First-principles data

PBEsol run on manganese arsenide in Fm-3m finished: theoretical density = 6.646 g cm⁻³, average nearest-neighbor distance = 2.532 angstrom, lattice constant a = 5.063 angstrom, shortest interatomic distance involving Mn = 2.532 angstrom; vs measured: MnAs (P63/mmc): density 6.3 g/cm³